NbRu2Al in Fm-3m, neutral Ru vacancy, 32-atom cell, from the pure elements by SCAN (remark: doubtful: it includes the strain energy of another functional's geometry) → formation energy 3.14 eV
Cu3PAs in Pmm2 by PBE → mean density of states in a window of roughly ±0.4 eV centred on E_F 0.528 states/eV per atom
Al2PAs in R3m, Sn_As center, under +1.2% of biaxial strain in the (0001) plane ({111} on the underlying cubic axes), 1 in 7 by PBEsol → a 3.989 Å, length of lattice vector c 19.51 Å, average distance from the impurity site to the 4 nearest atoms 2.601 Å, relative change in volume per atom 1.549 %
MoW7 in P-4m2 by r2SCAN → cell volume per atom 16.2 Å³/atom